Computed values

amorphous SiO2 surface with an OH density of 4.1 nm⁻², reaction O-H* + AlMe2(OiPr) → O-AlMe(OiPr)* + CH4 (AlMe2(OiPr) = isopropoxodimethylaluminium) at a full inhibitor layer of acetic acid (bound by AcOH + OH* → C2H3O2* + H2O; 3.4 per nm²), 1.45 nm² periodic slab, gas held at 10 Pa; transition-state theory on optB88-vdW//r²SCAN+rVV10 (remark: not checked against measurements; an unconfirmed saddle; one patch of a glass that a learned potential made; the slab has a lower form; with estimated vibrations); log10 of the rate constant from the adsorbed state in s⁻¹ at 250 °C 2.8